## In₄Te₂SeS, freestanding sheet, +0.75% uniaxial strain along a shortest lattice vector
HSE06@PBE results
remark: doubtful
E_vac − E_CBM: 4.12 eV

## MoTe₂, freestanding sheet
PBE results
E_vac − E_CBM: 3.81 eV

## Sb₂Te₃, freestanding sheet, +1.5% biaxial strain in its plane
r2SCAN+D3(BJ) results
E_vac − E_CBM: 4.33 eV

## GeSb₂Te₄, freestanding sheet
r2SCAN results
E_vac − E_CBM: 4.16 eV

## BiSnSbTe₄, freestanding sheet, -1.5% biaxial strain in its plane
PBEsol results
E_vac − E_CBM: 4.13 eV

## Sn₂TiZrS₈, freestanding sheet, +3% biaxial strain in its plane
LDA results
E_vac − E_CBM: 6.60 eV

## In₂SeS, freestanding sheet, -1.2% biaxial strain in its plane
PBE results
remark: doubtful
E_vac − E_CBM: 4.80 eV

## HfZrS4, sheet, -1.5% biaxial strain in its plane
PBE results
E_vac − E_CBM: 5.29 eV

## NiPO3, sheet
WC results
remark: not the ground state
E_vac − E_CBM: 6.36 eV

## CdI₂, freestanding sheet
HSE06 results
E_vac − E_CBM: 3.30 eV

## GeSb2S4, sheet
MS2 results
remark: doubtful
E_vac − E_CBM: 4.90 eV

## MoW2Te6, sheet
HSE06@PBE results
E_vac − E_CBM: 3.19 eV